{"formula": "CdMnS₂", "sg": "Cm", "case": "+0.5% biaxial strain in the (100) plane", "xc": "LDA", "calculated band gap [eV]": 1.12, "experimental value": "unstrained Mn0.5Cd0.5S (alloy): optical gap = 2.24 eV (powder, direct-gap plot, (αhν)^2, diffuse reflectance Tauc plot)"}
{"formula": "InGa5P2Sb4", "sg": "P3m1", "xc": "HSE06", "calculated band gap [eV]": 0.00}
{"formula": "AsCl₃", "sg": "R-3", "case": "at 1.5 GPa", "xc": "GW (G0W0 from PBEsol)", "calculated band gap [eV]": 5.57}
{"formula": "NpO₅Se", "case": "freestanding sheet", "xc": "r2SCAN", "calculated band gap [eV]": 0.89}
{"formula": "Fe3Rh2PtNi2", "sg": "Cm", "xc": "HSEsol", "calculated band gap [eV]": 0.00}
{"formula": "Li4CrFe3O8", "sg": "P2/m", "case": "-0.8% biaxial strain in the (001) plane", "xc": "r2SCAN", "calculated band gap [eV]": 0.32}
{"formula": "P₂Pd₂Y", "sg": "P4/nmm", "xc": "r2SCAN", "calculated band gap [eV]": 0.00}
{"formula": "Cd₅Mg₂STe₆", "sg": "Cm", "case": "+2% uniaxial strain along [010]", "xc": "HSE06", "calculated band gap [eV]": 1.81}